Relaxed structures from a DFT study of the etch step (*N)2(*NH)SiF + HF(g) + MeOH(g) → (*N)2SiF2···*NH2 + CH3OH(g) (HF adding across the Si-N back bond (to *NH), with MeOH as the proton's relay) on β-Si3N4(0001) with 6.0 NH2 and 6.0 NH per nm²

They can include metastable forms, forms that only their symmetry keeps from distorting, and reference structures, such as a clean host or a free molecule. Many lattices were held, and may come from another functional. Learned potentials proposed many of the starting structures, and made any amorphous part.

A slab (1 C, 2 F, 48 H, 68 N, 1 O and 45 Si atoms), relaxed in r2SCAN+rVV10 with the first 60 atoms held:
165
Lattice="13.1581 0 0 -6.5791 11.3953 0 0 0 27.5" pbc="T T F"
H 10.907 0.976 6
H 6.859 1.361 6
H 1.971 1.461 6
H 4.328 4.775 6
H 0.28 5.159 6
H 8.55 5.26 6
H -2.251 8.573 6
H 6.859 8.958 6
H 1.971 9.058 6
H 4.546 1.866 6.36
H -0.657 2.727 6.36
H 9.269 3.005 6.359
H -2.033 5.664 6.36
H 5.922 6.525 6.36
H 2.689 6.803 6.359
H 4.546 9.463 6.36
H -0.657 10.323 6.36
H -3.89 10.602 6.359
N 8.772 0 7.197
Si 10.487 0.212 7.197
Si 7.731 1.379 7.197
Si 1.52 2.207 7.197
N -0.203 2.392 7.197
N 4.609 2.426 7.197
N 8.752 2.779 7.197
N 2.193 3.798 7.197
Si 3.908 4.011 7.197
Si 1.152 5.177 7.197
Si 8.099 6.006 7.197
N -1.97 6.225 7.197
N 6.376 6.191 7.197
N 2.173 6.577 7.197
N -4.386 7.597 7.197
Si -2.672 7.809 7.197
Si 7.731 8.975 7.197
Si 1.52 9.804 7.197
N -0.203 9.989 7.197
N 4.609 10.023 7.197
N -4.406 10.375 7.197
N 4.386 0 8.649
N 10.985 1.02 8.649
N 1.97 1.372 8.649
N 6.783 1.406 8.649
Si 5.059 1.591 8.649
Si -1.152 2.42 8.649
Si 9.251 3.586 8.649
N -2.193 3.799 8.649
N 4.406 4.818 8.649
N 0.203 5.205 8.649
N 8.549 5.171 8.649
Si -1.52 5.389 8.649
Si 5.427 6.218 8.649
Si 2.672 7.384 8.649
N 4.386 7.597 8.649
N -2.173 8.617 8.649
N 1.97 8.969 8.649
N 6.782 9.003 8.649
Si 5.059 9.188 8.649
Si -1.152 10.017 8.649
Si -3.908 11.183 8.649
N 8.776 0.001 10.135
Si 10.497 0.199 10.104
Si 7.738 1.388 10.103
Si 1.509 2.216 10.088
N -0.218 2.393 10.096
N 4.62 2.413 10.098
N 8.764 2.789 10.097
N 2.193 3.804 10.122
Si 3.916 3.999 10.101
Si 1.159 5.194 10.099
Si 8.087 6.011 10.098
N -1.96 6.215 10.092
N 6.36 6.183 10.093
N 2.178 6.595 10.095
N -4.385 7.597 10.114
Si -2.666 7.802 10.105
Si 7.737 8.982 10.099
Si 1.504 9.806 10.103
N -0.221 9.992 10.097
N 4.616 10.009 10.092
N -4.402 10.39 10.101
N 1.968 1.393 11.538
Si 9.247 3.613 11.549
N 8.544 5.185 11.548
N 6.787 8.985 11.539
Si 5.076 9.172 11.546
N 11.004 0.999 11.566
N 6.798 1.41 11.559
Si 5.076 1.582 11.557
Si -1.163 2.413 11.556
N 4.409 4.799 11.557
N 0.216 5.217 11.553
Si -1.505 5.399 11.555
Si 5.421 6.201 11.558
Si 2.667 7.406 11.555
N 4.385 7.588 11.643
N -2.178 8.605 11.558
N 1.953 8.979 11.557
Si -1.17 10.001 11.561
Si -3.92 11.194 11.567
N 4.381 0.001 11.656
N -2.189 3.803 11.656
N 4.56 2.458 12.938
N 8.728 2.74 12.924
N 6.423 6.193 12.942
N -2.002 6.272 12.93
N 2.168 6.541 12.942
N -0.153 10.017 12.937
N 4.556 10.033 12.924
N -4.484 10.355 12.936
Si 10.483 0.206 13.023
Si 7.726 1.362 13.024
Si 1.542 2.248 12.957
N -0.152 2.445 12.957
Si 3.901 4.034 13.024
Si 1.144 5.184 13.014
Si 8.123 6.018 13.011
Si -2.687 7.839 13.046
Si 7.702 8.956 13.016
Si 1.539 9.805 13.025
N -4.392 7.607 13.141
N 8.779 0.004 13.194
N 2.192 3.814 13.164
H -0.414 3.239 13.554
H -2.363 5.644 13.646
H 2.921 6.501 13.63
H 6.106 6.896 13.616
H 4.148 9.398 13.611
H -0.516 10.658 13.641
H 4.294 1.829 13.688
H 9.328 2.937 13.716
H -4.108 10.674 13.822
F 2.027 1.417 14.245
H 11.77 1.681 14.279
N 6.748 1.319 14.445
N 4.322 4.926 14.434
N 0.139 5.078 14.419
N 8.681 5.196 14.435
N 6.688 8.817 14.404
N 2.107 8.984 14.43
N 11.065 0.973 14.48
N -2.214 8.539 14.529
H 6.005 9.55 14.54
H 6.143 2.102 14.649
H 5.29 5.184 14.571
H -0.505 5.839 14.594
H 1.778 8.046 14.606
H -1.27 8.885 14.62
H 8.173 4.368 14.713
H 10.345 1.351 15.084
H -2.868 9.106 15.052
H 8.791 5.822 15.224
H 7.192 0.962 15.28
H 3.88 4.626 15.292
H 0.639 4.82 15.261
H 7.22 8.679 15.256
H 2.132 9.538 15.276
H 12.411 0.248 15.528
F -4.395 10.426 15.976
H -5.289 10.83 15.973
O -0.035 0.116 16.207
H -0.474 2.134 16.47
H 1.234 1.686 16.666
C 0.205 1.367 16.852
H 0.046 1.257 17.928

A slab (1 C, 2 F, 48 H, 68 N, 1 O and 45 Si atoms), relaxed in r2SCAN+rVV10 with the first 60 atoms held:
165
Lattice="13.1581 0 0 -6.5791 11.3953 0 0 0 27.5" pbc="T T F"
H 10.907 0.976 6
H 6.859 1.361 6
H 1.971 1.461 6
H 4.328 4.775 6
H 0.28 5.159 6
H 8.55 5.26 6
H -2.251 8.573 6
H 6.859 8.958 6
H 1.971 9.058 6
H 4.546 1.866 6.36
H -0.657 2.727 6.36
H 9.269 3.005 6.359
H -2.033 5.664 6.36
H 5.922 6.525 6.36
H 2.689 6.803 6.359
H 4.546 9.463 6.36
H -0.657 10.323 6.36
H -3.89 10.602 6.359
N 8.772 0 7.197
Si 10.487 0.212 7.197
Si 7.731 1.379 7.197
Si 1.52 2.207 7.197
N -0.203 2.392 7.197
N 4.609 2.426 7.197
N 8.752 2.779 7.197
N 2.193 3.798 7.197
Si 3.908 4.011 7.197
Si 1.152 5.177 7.197
Si 8.099 6.006 7.197
N -1.97 6.225 7.197
N 6.376 6.191 7.197
N 2.173 6.577 7.197
N -4.386 7.597 7.197
Si -2.672 7.809 7.197
Si 7.731 8.975 7.197
Si 1.52 9.804 7.197
N -0.203 9.989 7.197
N 4.609 10.023 7.197
N -4.406 10.375 7.197
N 4.386 0 8.649
N 10.985 1.02 8.649
N 1.97 1.372 8.649
N 6.783 1.406 8.649
Si 5.059 1.591 8.649
Si -1.152 2.42 8.649
Si 9.251 3.586 8.649
N -2.193 3.799 8.649
N 4.406 4.818 8.649
N 0.203 5.205 8.649
N 8.549 5.171 8.649
Si -1.52 5.389 8.649
Si 5.427 6.218 8.649
Si 2.672 7.384 8.649
N 4.386 7.597 8.649
N -2.173 8.617 8.649
N 1.97 8.969 8.649
N 6.782 9.003 8.649
Si 5.059 9.188 8.649
Si -1.152 10.017 8.649
Si -3.908 11.183 8.649
N 8.774 0.001 10.132
Si 10.495 0.199 10.103
Si 7.74 1.39 10.101
Si 1.507 2.216 10.084
N -0.219 2.39 10.098
N 4.615 2.414 10.095
N 8.762 2.792 10.095
N 2.191 3.803 10.124
Si 3.914 4.002 10.103
Si 1.157 5.194 10.102
Si 8.085 6.006 10.102
N -1.962 6.211 10.093
N 6.359 6.187 10.095
N 2.18 6.593 10.095
N -4.386 7.596 10.129
Si -2.666 7.797 10.102
Si 7.737 8.984 10.102
Si 1.506 9.805 10.102
N -0.219 9.991 10.095
N 4.618 10.01 10.094
N -4.4 10.389 10.095
N 1.97 1.385 11.531
N 10.994 0.999 11.561
N 6.794 1.417 11.555
Si 5.075 1.586 11.553
Si -1.164 2.404 11.562
Si 9.248 3.603 11.557
N 4.408 4.799 11.558
N 0.214 5.219 11.556
N 8.535 5.176 11.555
Si -1.506 5.388 11.557
Si 5.416 6.203 11.558
Si 2.669 7.403 11.556
N 4.387 7.596 11.645
N -2.171 8.604 11.554
N 1.952 8.975 11.556
N 6.794 9.012 11.553
Si 5.076 9.182 11.556
Si -1.164 10.005 11.556
Si -3.912 11.192 11.556
N 4.385 0.001 11.652
N -2.188 3.796 11.654
Si 1.539 2.253 12.935
N 4.56 2.46 12.931
N 8.754 2.725 12.936
N 6.421 6.209 12.938
N -2.027 6.255 12.932
N 2.176 6.531 12.938
N -0.158 10.016 12.937
N 4.56 10.046 12.937
N -4.435 10.342 12.935
Si 10.475 0.222 13.024
Si 7.726 1.363 13.015
N -0.148 2.408 12.954
Si 3.902 4.038 13.035
Si 1.137 5.179 13.025
Si 8.117 6.011 13.017
Si -2.688 7.832 13.02
Si 7.717 8.967 13.023
Si 1.536 9.802 13.021
N 2.192 3.808 13.163
N -4.391 7.604 13.177
N 2.19 11.394 13.183
H 9.512 2.675 13.619
H -0.46 3.123 13.619
H -2.449 5.623 13.615
H 2.931 6.487 13.624
H 6.078 6.882 13.625
H 4.147 9.41 13.621
H -0.511 10.673 13.632
H 4.345 1.839 13.703
H -3.762 10.4 13.695
F 2.014 1.406 14.251
N 10.908 1.129 14.428
N 6.73 1.317 14.434
N 4.316 4.909 14.446
N 0.143 5.092 14.426
N 8.686 5.181 14.421
N -2.235 8.716 14.434
N 6.713 8.875 14.425
N 2.097 8.976 14.428
H -0.556 5.818 14.524
H 11.882 1.354 14.576
H 6.177 2.143 14.623
H 8.379 4.226 14.554
H 5.275 5.152 14.637
H 1.79 8.025 14.579
H -1.246 8.89 14.562
H 6.053 9.627 14.572
H 10.462 0.832 15.286
H 7.246 1.044 15.262
H 3.755 4.765 15.278
H 0.673 4.979 15.285
H 8.623 5.712 15.28
H -2.648 8.35 15.284
H 7.209 8.645 15.276
H 2.06 9.516 15.282
H 1.467 1.992 15.76
O 1.238 2.353 16.637
H 1.846 3.708 16.71
F 2.238 4.606 16.716
H 1.218 0.476 17.529
H 2.801 1.301 17.551
C 1.718 1.442 17.63
H 1.479 1.871 18.602

A slab (2 F, 44 H, 68 N and 45 Si atoms), relaxed in r2SCAN+rVV10 with the first 60 atoms held:
159
Lattice="13.1581 0 0 -6.5791 11.3953 0 0 0 27.5" pbc="T T F"
H 10.907 0.976 6
H 6.859 1.361 6
H 1.971 1.461 6
H 4.328 4.775 6
H 0.28 5.159 6
H 8.55 5.26 6
H -2.251 8.573 6
H 6.859 8.958 6
H 1.971 9.058 6
H 4.546 1.866 6.36
H -0.657 2.727 6.36
H 9.269 3.005 6.359
H -2.033 5.664 6.36
H 5.922 6.525 6.36
H 2.689 6.803 6.359
H 4.546 9.463 6.36
H -0.657 10.323 6.36
H -3.89 10.602 6.359
N 8.772 0 7.197
Si 10.487 0.212 7.197
Si 7.731 1.379 7.197
Si 1.52 2.207 7.197
N -0.203 2.392 7.197
N 4.609 2.426 7.197
N 8.752 2.779 7.197
N 2.193 3.798 7.197
Si 3.908 4.011 7.197
Si 1.152 5.177 7.197
Si 8.099 6.006 7.197
N -1.97 6.225 7.197
N 6.376 6.191 7.197
N 2.173 6.577 7.197
N -4.386 7.597 7.197
Si -2.672 7.809 7.197
Si 7.731 8.975 7.197
Si 1.52 9.804 7.197
N -0.203 9.989 7.197
N 4.609 10.023 7.197
N -4.406 10.375 7.197
N 4.386 0 8.649
N 10.985 1.02 8.649
N 1.97 1.372 8.649
N 6.783 1.406 8.649
Si 5.059 1.591 8.649
Si -1.152 2.42 8.649
Si 9.251 3.586 8.649
N -2.193 3.799 8.649
N 4.406 4.818 8.649
N 0.203 5.205 8.649
N 8.549 5.171 8.649
Si -1.52 5.389 8.649
Si 5.427 6.218 8.649
Si 2.672 7.384 8.649
N 4.386 7.597 8.649
N -2.173 8.617 8.649
N 1.97 8.969 8.649
N 6.782 9.003 8.649
Si 5.059 9.188 8.649
Si -1.152 10.017 8.649
Si -3.908 11.183 8.649
Si 10.494 0.19 10.094
Si 7.744 1.373 10.092
Si 1.515 2.191 10.144
N -0.217 2.4 10.084
N 4.627 2.42 10.093
N 8.764 2.781 10.093
N 2.195 3.787 10.121
Si 3.909 4 10.097
Si 1.165 5.173 10.095
Si 8.085 6.015 10.097
N -1.95 6.22 10.094
N 6.361 6.192 10.092
N 2.172 6.587 10.092
N -4.383 7.601 10.126
Si -2.664 7.804 10.104
Si 7.742 8.995 10.102
Si 1.499 9.797 10.102
N -0.224 9.99 10.098
N 4.624 10.008 10.097
N -4.401 10.401 10.106
N 2.201 11.383 10.119
N 6.814 1.376 11.541
Si -1.201 2.421 11.483
Si 9.238 3.609 11.541
N 4.383 4.83 11.535
N 8.534 5.18 11.549
Si 5.41 6.209 11.547
N 6.79 8.983 11.549
N 10.991 0.998 11.557
N 1.904 1.384 11.624
Si 5.099 1.602 11.55
N -2.201 3.813 11.628
N 0.225 5.167 11.555
Si -1.491 5.397 11.55
Si 2.659 7.389 11.557
N -2.174 8.608 11.557
N 1.944 8.963 11.555
Si 5.079 9.173 11.554
Si -1.18 10.022 11.559
Si -3.933 11.224 11.586
N 4.379 0.024 11.655
N 4.377 7.596 11.651
N -0.207 2.425 12.934
N 4.749 2.552 12.923
N 8.749 2.719 12.914
N 6.413 6.195 12.933
N -2.002 6.262 12.929
N 2.161 6.511 12.941
N -0.17 10.006 12.942
N 4.572 10.038 12.944
N -4.457 10.307 12.93
Si 10.457 0.195 13.008
Si 7.723 1.357 13.012
Si 3.925 4.039 13.006
Si 1.18 5.117 13.01
Si 8.106 6.002 13.01
Si -2.683 7.835 13.024
Si 7.715 8.936 13.017
Si 1.521 9.794 13.013
N 2.183 11.385 13.149
N 2.226 3.755 13.171
N 8.775 7.578 13.179
Si 1.63 2.129 13.273
H -0.388 3.305 13.454
H -0.711 1.767 13.577
H -2.364 5.624 13.635
H 2.923 6.467 13.622
H 6.077 6.871 13.622
H 4.122 9.398 13.603
H -0.529 10.649 13.646
H 4.445 1.923 13.658
H -3.867 10.471 13.738
H 9.193 3.066 13.755
F 2.832 1.193 13.942
N 11.107 0.962 14.422
N 0.138 4.977 14.378
N 4.299 4.958 14.424
N 8.619 5.148 14.444
N -2.24 8.695 14.445
N 6.711 8.821 14.423
N 2.106 8.979 14.418
N 6.794 1.308 14.462
H 5.267 5.17 14.616
H -0.493 5.731 14.604
H 1.802 8.028 14.577
H -1.265 8.88 14.628
H 6.035 9.559 14.56
H 6.177 2.071 14.697
H 8.026 4.375 14.722
H 10.587 1.653 14.943
F 1.002 2.064 14.855
H 11.681 0.411 15.044
H 0.53 4.522 15.191
H 8.727 5.777 15.232
H 7.262 0.927 15.272
H 3.808 4.649 15.253
H -2.754 8.477 15.286
H 7.221 8.634 15.277
H 2.1 9.525 15.269

A slab (2 F, 44 H, 68 N and 45 Si atoms), relaxed in r2SCAN+rVV10 with the first 60 atoms held:
159
Lattice="13.1581 0 0 -6.5791 11.3953 0 0 0 27.5" pbc="T T F"
H 10.907 0.976 6
H 6.859 1.361 6
H 1.971 1.461 6
H 4.328 4.775 6
H 0.28 5.159 6
H 8.55 5.26 6
H -2.251 8.573 6
H 6.859 8.958 6
H 1.971 9.058 6
H 4.546 1.866 6.36
H -0.657 2.727 6.36
H 9.269 3.005 6.359
H -2.033 5.664 6.36
H 5.922 6.525 6.36
H 2.689 6.803 6.359
H 4.546 9.463 6.36
H -0.657 10.323 6.36
H -3.89 10.602 6.359
N 8.772 0 7.197
Si 10.487 0.212 7.197
Si 7.731 1.379 7.197
Si 1.52 2.207 7.197
N -0.203 2.392 7.197
N 4.609 2.426 7.197
N 8.752 2.779 7.197
N 2.193 3.798 7.197
Si 3.908 4.011 7.197
Si 1.152 5.177 7.197
Si 8.099 6.006 7.197
N -1.97 6.225 7.197
N 6.376 6.191 7.197
N 2.173 6.577 7.197
N -4.386 7.597 7.197
Si -2.672 7.809 7.197
Si 7.731 8.975 7.197
Si 1.52 9.804 7.197
N -0.203 9.989 7.197
N 4.609 10.023 7.197
N -4.406 10.375 7.197
N 4.386 0 8.649
N 10.985 1.02 8.649
N 1.97 1.372 8.649
N 6.783 1.406 8.649
Si 5.059 1.591 8.649
Si -1.152 2.42 8.649
Si 9.251 3.586 8.649
N -2.193 3.799 8.649
N 4.406 4.818 8.649
N 0.203 5.205 8.649
N 8.549 5.171 8.649
Si -1.52 5.389 8.649
Si 5.427 6.218 8.649
Si 2.672 7.384 8.649
N 4.386 7.597 8.649
N -2.173 8.617 8.649
N 1.97 8.969 8.649
N 6.782 9.003 8.649
Si 5.059 9.188 8.649
Si -1.152 10.017 8.649
Si -3.908 11.183 8.649
Si 10.493 0.189 10.093
Si 7.744 1.373 10.092
Si 1.515 2.191 10.145
N -0.217 2.399 10.084
N 4.627 2.421 10.092
N 8.765 2.781 10.093
N 2.195 3.787 10.12
Si 3.91 4 10.097
Si 1.165 5.172 10.095
Si 8.085 6.015 10.097
N -1.95 6.22 10.094
N 6.362 6.193 10.092
N 2.172 6.587 10.092
N -4.383 7.601 10.127
Si -2.664 7.804 10.104
Si 7.742 8.995 10.102
Si 1.498 9.797 10.101
N -0.224 9.99 10.098
N 4.623 10.008 10.097
N -4.401 10.401 10.106
N 2.201 11.383 10.119
N 6.814 1.378 11.54
Si 5.099 1.602 11.55
Si -1.2 2.419 11.484
Si 9.238 3.608 11.54
N 4.384 4.83 11.534
N 8.534 5.179 11.549
Si 5.41 6.21 11.547
N 10.991 0.997 11.556
N 1.906 1.384 11.625
N -2.2 3.811 11.628
N 0.225 5.166 11.554
Si -1.491 5.396 11.55
Si 2.658 7.388 11.556
N -2.174 8.607 11.557
N 1.943 8.963 11.555
N 6.79 8.985 11.55
Si 5.078 9.173 11.554
Si -1.181 10.022 11.559
Si -3.932 11.223 11.586
N 4.38 0.024 11.654
N 4.376 7.596 11.651
N -0.207 2.42 12.934
N 4.75 2.553 12.923
N 8.75 2.717 12.914
N 6.413 6.197 12.932
N -2.003 6.261 12.929
N 2.161 6.51 12.941
N -0.172 10.006 12.942
N 4.566 10.035 12.945
N -4.451 10.304 12.929
Si 10.455 0.194 13.006
Si 7.722 1.357 13.012
Si 3.925 4.039 13.005
Si 1.18 5.116 13.01
Si 8.106 6.002 13.01
Si -2.683 7.834 13.024
Si 7.716 8.936 13.017
Si 1.518 9.794 13.013
N 2.181 11.384 13.148
N 2.227 3.754 13.169
N 8.775 7.577 13.18
Si 1.632 2.129 13.274
H -0.389 3.299 13.457
H -0.704 1.758 13.578
H -2.364 5.623 13.635
H 2.924 6.463 13.62
H 6.082 6.876 13.62
H 4.104 9.396 13.597
H -0.531 10.65 13.645
H 4.443 1.922 13.657
H -3.858 10.467 13.735
H 9.196 3.062 13.755
F 2.832 1.193 13.942
N 11.11 0.961 14.418
N 0.139 4.975 14.378
N 4.297 4.96 14.423
N 8.617 5.146 14.443
N -2.238 8.695 14.445
N 6.709 8.826 14.42
N 2.102 8.978 14.418
N 6.792 1.309 14.462
H 6.014 9.55 14.534
H 5.265 5.176 14.615
H -0.494 5.728 14.605
H 1.802 8.025 14.571
H -1.26 8.874 14.622
H 6.174 2.071 14.693
H 8.026 4.369 14.714
H 10.596 1.665 14.928
F 1.006 2.073 14.857
H 11.646 0.389 15.056
H 0.529 4.515 15.19
H 8.715 5.772 15.234
H 7.262 0.935 15.274
H 3.807 4.649 15.252
H -2.741 8.457 15.287
H 7.214 8.667 15.282
H 2.083 9.52 15.271

A slab (1 C, 2 F, 48 H, 68 N, 1 O and 45 Si atoms), relaxed in r2SCAN+rVV10 with the first 60 atoms held:
165
Lattice="13.1581 0 0 -6.5791 11.3953 0 0 0 27.5" pbc="T T F"
H 10.907 0.976 6
H 6.859 1.361 6
H 1.971 1.461 6
H 4.328 4.775 6
H 0.28 5.159 6
H 8.55 5.26 6
H -2.251 8.573 6
H 6.859 8.958 6
H 1.971 9.058 6
H 4.546 1.866 6.36
H -0.657 2.727 6.36
H 9.269 3.005 6.359
H -2.033 5.664 6.36
H 5.922 6.525 6.36
H 2.689 6.803 6.359
H 4.546 9.463 6.36
H -0.657 10.323 6.36
H -3.89 10.602 6.359
N 8.772 0 7.197
Si 10.487 0.212 7.197
Si 7.731 1.379 7.197
Si 1.52 2.207 7.197
N -0.203 2.392 7.197
N 4.609 2.426 7.197
N 8.752 2.779 7.197
N 2.193 3.798 7.197
Si 3.908 4.011 7.197
Si 1.152 5.177 7.197
Si 8.099 6.006 7.197
N -1.97 6.225 7.197
N 6.376 6.191 7.197
N 2.173 6.577 7.197
N -4.386 7.597 7.197
Si -2.672 7.809 7.197
Si 7.731 8.975 7.197
Si 1.52 9.804 7.197
N -0.203 9.989 7.197
N 4.609 10.023 7.197
N -4.406 10.375 7.197
N 4.386 0 8.649
N 10.985 1.02 8.649
N 1.97 1.372 8.649
N 6.783 1.406 8.649
Si 5.059 1.591 8.649
Si -1.152 2.42 8.649
Si 9.251 3.586 8.649
N -2.193 3.799 8.649
N 4.406 4.818 8.649
N 0.203 5.205 8.649
N 8.549 5.171 8.649
Si -1.52 5.389 8.649
Si 5.427 6.218 8.649
Si 2.672 7.384 8.649
N 4.386 7.597 8.649
N -2.173 8.617 8.649
N 1.97 8.969 8.649
N 6.782 9.003 8.649
Si 5.059 9.188 8.649
Si -1.152 10.017 8.649
Si -3.908 11.183 8.649
N 8.774 0.002 10.133
Si 10.498 0.197 10.104
Si 7.744 1.39 10.087
Si 1.509 2.216 10.09
N -0.218 2.388 10.097
N 4.618 2.418 10.093
N 8.763 2.793 10.098
N 2.194 3.805 10.122
Si 3.915 4.003 10.103
Si 1.16 5.194 10.101
Si 8.084 6.007 10.1
N -1.96 6.211 10.094
N 6.359 6.184 10.096
N 2.182 6.594 10.096
N 8.771 7.594 10.117
Si -2.667 7.799 10.105
Si 7.736 8.981 10.102
Si 1.507 9.803 10.104
N -0.216 9.992 10.093
N 4.619 10.008 10.098
N -4.404 10.387 10.097
N 1.973 1.391 11.537
N 6.789 1.426 11.542
Si 5.06 1.581 11.546
Si -1.171 10.003 11.549
N 4.382 0.002 11.613
N 10.99 0.999 11.564
Si -1.162 2.404 11.561
Si 9.252 3.614 11.555
N 4.42 4.789 11.565
N 0.22 5.213 11.554
N 8.533 5.177 11.554
Si -1.5 5.392 11.558
Si 5.422 6.201 11.564
Si 2.67 7.404 11.559
N -2.18 8.605 11.554
N 1.958 8.98 11.56
N 6.797 9.005 11.555
Si 5.081 9.178 11.561
Si -3.912 11.197 11.553
N -2.187 3.797 11.655
N 4.389 7.59 11.651
Si 7.767 1.35 12.94
N 4.566 2.431 12.95
N 8.755 2.732 12.944
N 6.43 6.207 12.947
N -1.997 6.259 12.935
N 2.177 6.525 12.94
N 4.562 10.039 12.944
N -0.157 10.053 12.914
N -4.431 10.355 12.939
Si 10.487 0.215 13.029
Si 1.534 2.233 12.965
N -0.154 2.404 12.952
Si 3.904 4.013 13.028
Si 1.145 5.166 13.019
Si 8.132 6.026 13.017
Si -2.672 7.828 13.043
Si 7.729 8.976 13.026
Si 1.52 9.795 13.031
N -4.383 7.616 13.138
N 2.197 3.797 13.163
N 2.192 11.392 13.181
H 9.53 2.655 13.607
H -0.475 3.109 13.62
H -2.402 5.631 13.63
H 2.931 6.478 13.626
H 6.102 6.902 13.621
H 4.162 9.413 13.644
H 4.258 1.787 13.679
H -0.667 10.39 13.732
H -4.023 10.714 13.795
F 2.003 1.403 14.257
N 10.9 1.128 14.435
N 4.339 4.903 14.436
N 0.152 5.062 14.424
N 8.725 5.224 14.42
N 6.744 8.884 14.438
N 6.769 1.509 14.458
H 6.387 2.454 14.511
H 1.78 8.013 14.527
N -2.127 8.483 14.531
N 2.05 8.986 14.454
H 5.888 0.836 14.601
H 11.879 1.338 14.575
H 8.463 4.274 14.629
H 5.301 5.182 14.563
H -0.522 5.794 14.604
H -1.116 8.457 14.62
H 6.101 9.645 14.609
H -2.414 9.422 14.796
F 4.843 0.014 14.927
H 8.836 5.794 15.247
H 10.484 0.767 15.286
H 7.361 1.327 15.271
H 3.905 4.603 15.299
H 0.631 4.776 15.267
H 7.261 8.651 15.277
H 1.756 9.498 15.283
H -0.61 10.881 15.992
O 0.243 10.684 16.45
H -0.604 8.942 17.233
C -0.041 9.83 17.547
H 0.909 9.505 17.979
H -0.615 10.347 18.326

A slab (1 F, 43 H, 68 N and 45 Si atoms), relaxed in r2SCAN+rVV10 with the first 60 atoms held:
157
Lattice="13.1581 0 0 -6.5791 11.3953 0 0 0 27.5" pbc="T T F"
H 10.907 0.976 6
H 6.859 1.361 6
H 1.971 1.461 6
H 4.328 4.775 6
H 0.28 5.159 6
H 8.55 5.26 6
H -2.251 8.573 6
H 6.859 8.958 6
H 1.971 9.058 6
H 4.546 1.866 6.36
H -0.657 2.727 6.36
H 9.269 3.005 6.359
H -2.033 5.664 6.36
H 5.922 6.525 6.36
H 2.689 6.803 6.359
H 4.546 9.463 6.36
H -0.657 10.323 6.36
H -3.89 10.602 6.359
N 8.772 0 7.197
Si 10.487 0.212 7.197
Si 7.731 1.379 7.197
Si 1.52 2.207 7.197
N -0.203 2.392 7.197
N 4.609 2.426 7.197
N 8.752 2.779 7.197
N 2.193 3.798 7.197
Si 3.908 4.011 7.197
Si 1.152 5.177 7.197
Si 8.099 6.006 7.197
N -1.97 6.225 7.197
N 6.376 6.191 7.197
N 2.173 6.577 7.197
N -4.386 7.597 7.197
Si -2.672 7.809 7.197
Si 7.731 8.975 7.197
Si 1.52 9.804 7.197
N -0.203 9.989 7.197
N 4.609 10.023 7.197
N -4.406 10.375 7.197
N 4.386 0 8.649
N 10.985 1.02 8.649
N 1.97 1.372 8.649
N 6.783 1.406 8.649
Si 5.059 1.591 8.649
Si -1.152 2.42 8.649
Si 9.251 3.586 8.649
N -2.193 3.799 8.649
N 4.406 4.818 8.649
N 0.203 5.205 8.649
N 8.549 5.171 8.649
Si -1.52 5.389 8.649
Si 5.427 6.218 8.649
Si 2.672 7.384 8.649
N 4.386 7.597 8.649
N -2.173 8.617 8.649
N 1.97 8.969 8.649
N 6.782 9.003 8.649
Si 5.059 9.188 8.649
Si -1.152 10.017 8.649
Si -3.908 11.183 8.649
N 8.773 0.001 10.13
Si 10.494 0.2 10.102
Si 7.74 1.392 10.101
Si 1.509 2.217 10.087
N -0.217 2.39 10.097
N 4.617 2.415 10.095
N 8.763 2.793 10.096
N 2.193 3.804 10.123
Si 3.914 4.002 10.101
Si 1.159 5.194 10.1
Si 8.086 6.006 10.1
N -1.96 6.213 10.093
N 6.36 6.186 10.094
N 2.18 6.594 10.095
N -4.385 7.595 10.119
Si -2.666 7.799 10.104
Si 7.736 8.979 10.1
Si 1.504 9.806 10.101
N -0.221 9.99 10.096
N 4.617 10.01 10.094
N -4.4 10.386 10.1
N 1.978 1.396 11.537
N 6.789 8.988 11.545
N 4.386 0.005 11.65
N 10.993 1.001 11.558
N 6.796 1.421 11.555
Si 5.077 1.587 11.552
Si -1.162 2.405 11.56
Si 9.25 3.607 11.558
N 4.407 4.803 11.556
N 0.217 5.215 11.554
N 8.536 5.178 11.552
Si -1.504 5.39 11.555
Si 5.419 6.206 11.557
Si 2.666 7.404 11.556
N 4.384 7.594 11.649
N -2.182 8.607 11.557
N 1.952 8.976 11.555
Si 5.075 9.18 11.553
Si -1.169 10.002 11.559
Si -3.912 11.2 11.555
N -2.186 3.797 11.653
N 4.56 2.462 12.932
N 8.751 2.733 12.938
N 6.424 6.204 12.94
N -2.003 6.265 12.927
N 2.166 6.535 12.94
N -0.157 10.023 12.936
N 4.567 10.049 12.935
N -4.467 10.357 12.929
Si 10.479 0.224 13.021
Si 7.729 1.368 13.015
Si 1.541 2.248 12.956
N -0.148 2.404 12.952
Si 3.898 4.036 13.022
Si 1.136 5.178 13.021
Si 8.124 6.015 13.017
Si -2.686 7.827 13.037
Si 7.71 8.964 13.016
Si 1.537 9.809 13.018
N 8.773 0.003 13.18
N 2.191 3.811 13.17
N -4.394 7.611 13.151
H 9.502 2.699 13.629
H -0.477 3.102 13.622
H -2.384 5.638 13.636
H 2.917 6.499 13.631
H 6.084 6.881 13.625
H 4.168 9.415 13.627
H -0.5 10.691 13.625
H 4.308 1.836 13.689
H -4.202 10.792 13.802
F 2.029 1.408 14.25
N 10.916 1.125 14.429
N 6.732 1.314 14.433
N 4.331 4.921 14.435
N 0.141 5.084 14.426
N 8.7 5.205 14.423
N 6.732 8.894 14.434
N 2.093 8.98 14.428
N -2.175 8.506 14.529
H 11.898 1.313 14.576
H 6.158 2.127 14.613
H 8.387 4.266 14.622
H 5.306 5.142 14.58
H -0.515 5.832 14.605
H 1.762 8.035 14.571
H -1.216 8.83 14.552
H 6.087 9.652 14.603
H -2.775 9.197 14.958
H 10.472 0.807 15.28
H 7.245 1.055 15.267
H 3.877 4.62 15.287
H 0.622 4.8 15.27
H 8.788 5.772 15.255
H 7.225 8.626 15.276
H 2.032 9.522 15.28
